bare amorphous InGaZnO4, surface O atom (bonded to Ga and In, and to Ga of the adsorbate; 0.2 Å below the adsorbate-free surface's top heavy atom) beside reacted GaMe3 (split into C2H6Ga (on O) and CH3 (on Ga)), coverage 0.86 per nm²
functional: r2SCAN on r2SCAN+rVV10 geometries
remark: one small patch, and a learned potential made the glass; other products may be lower
ground-state q_Bader(O): -1.25 e
Bader charge of O with the core hole (hole charge included): -0.77 e